First-principles data

According to r2SCAN on r2SCAN+rVV10 geometries, a surface Zr atom (bonded to 6 O, and to Cl of the adsorbate; 1.6 Å below the adsorbate-free surface's top heavy atom; one of 2 alike) beside the adsorbed product of the step O-H* + TiCl4 → O-TiCl3* + HCl on hydroxylated monoclinic ZrO2(-111), with 4.5 bridging OH per nm² (coverage 0.75 per nm²) (remark: the product may have lower forms) has a ground-state QTAIM charge of Zr of 2.63 e, a Bader charge of Zr with the core hole (hole charge included) of 2.68 e and a range of initial-state Zr 3d5/2 core-level shifts among like atoms (max − min) of 0.18 eV.